r2SCAN predicts that Tl$_{2}$GeS (I-42d, tetragonal) has a heat of formation of 0.01 eV/atom.